First-principles data

We ran DFT-HSE06 on Ni₆InSb in P4/mmm and found that its calculated band gap is 0.00 eV.
We ran HISS on TiNbSe2Te2 in P3m1 and found that its calculated band gap is 0.00 eV.
We ran DFT-HSE06 on Ba₄AsTe₂I in I4/mmm (on the lattice of Ba4SbTe2I) and found that its calculated band gap is 1.47 eV.
We ran HSE06+D3 on stibnite Sb2S3 in Pnma (+2.25% shear strain between [001] and [010]) and found that its calculated band gap is 1.86 eV. Experimentally, unstrained Sb2S3 (Pnma) has a band gap of 1.7 eV (0 K).
We ran DFT-PBEsol on ScPd₂Li in Fm3̄m and found that its calculated band gap is 0.00 eV.
We ran MVS on C₁₈H₁₀Cl₂N₂ in P2₁/c and found that its calculated band gap is 2.36 eV.
We ran DFT-HSE06 on MnCoZn₂ in P4/mmm and found that its calculated band gap is 0.00 eV.
We ran DFT-HSE06 on La₆Al₂O in Fm3̄m and found that its calculated band gap is 0.00 eV.
We ran DFT-HSE06 on Mg₃Hg₂SeTe₄ in R3m and found that its calculated band gap is 1.19 eV.
We ran rev-vdW-DF2+SOC on MnFe₃S₄ in P4̄2m (on the lattice of MnFe3Se4) and found that its calculated band gap is 0.00 eV.
When Li2MgI4 in Imma is calculated with evGW0@PBEsol, the calculated band gap is 4.01 eV.
We ran HSE12s on Ca₂LaAuSe₄ in Cmmm and found that its calculated band gap is 1.74 eV.